According to r2SCAN, ZrSr$_3$O$_5$ [Immm] has a net spin moment of 0.00 Bohr magnetons per atom.
According to r2SCAN, GaFe$_6$B$_2$ [Immm] has a net spin moment of 1.60 Bohr magnetons per atom.
According to r2SCAN+U, Ni$_2$SiO$_5$ [P$\bar{6}$m2] has a net spin moment of 0.00 Bohr magnetons per atom.
At the r2SCAN+U level, Cu$_4$La$_4$O$_9$ [Pmm2] shows a net spin moment of 0.00 Bohr magnetons per atom.
According to r2SCAN, WIn$_2$N$_2$ [Pmm2] has a net spin moment of 0.00 Bohr magnetons per atom.
At the r2SCAN+rVV10 level, SbB$_2$O$_2$F$_5$ [P1] shows a net spin moment of 0.00 Bohr magnetons per atom.
According to HSE06, Os$_3$TiSc$_2$Bi$_3$Rb$_2$O$_{18}$ [P3] has a net spin moment of 0.00 Bohr magnetons per atom.
According to r2SCAN+rVV10, Ge$_2$Se$_5$ [C2] has a net spin moment of 0.00 Bohr magnetons per atom.
At the r2SCAN level, ScPdZnF$_7$ [P1] shows a net spin moment of 0.00 Bohr magnetons per atom.
At the r2SCAN+rVV10 level, Ag2TaSbO6 [Pbca] shows a net spin moment of 0.00 Bohr magnetons per atom.
According to HSEsol, BeMg$_4$Li$_2$Se$_6$ [I$\bar{4}$] has a net spin moment of 0.00 Bohr magnetons per atom.
According to r2SCAN, Al2RhO5 [C2/c] has a net spin moment of 0.00 Bohr magnetons per atom.